| Formula | Case | Method | Remark | Change in the vacuum level from the unmodified surface, with potentials aligned deep in the slab [eV] |
|---|---|---|---|---|
| GaN(10-10) with one F on each top Ga and one H on each top N, after 6.1 N per nm² are each replaced by 3 F | 0.99 nm² cell | r²SCAN+rVV10 | - | 0.34 |
| previously adsorbate-free (110) face of rutile-structure TiO<sub>2</sub> loaded with 3.5 HBr per square nanometer | 1.15 nm² cell | r²SCAN+rVV10 | a rebuilt layer, which a real surface needn't reach; sensitive to the slab's thickness | 0.53 |
| initially clean monoclinic WO<sub>3</sub>(001) with 3.7 O per nm² each replaced by 2 F | 1.08 nm² cell | HSE06//r²SCAN+rVV10 | a rebuilt layer, which a real surface needn't reach | 1.23 |
| diamond(111), with one H on each top C atom, after replacing 13.7 H per nm² by F | 0.88 nm² cell | rev-vdW-DF2//r²SCAN+rVV10 | r2SCAN+rVV10 missed its lab check on level shifts | 3.57 |